DFT results

crystal; symmetry; theory; lowest zone-center optical phonon frequency (negative if imaginary) [cm-1]
MgIrO4; P2_1/c; MACE-MPA-0 (machine-learned potential); 106.4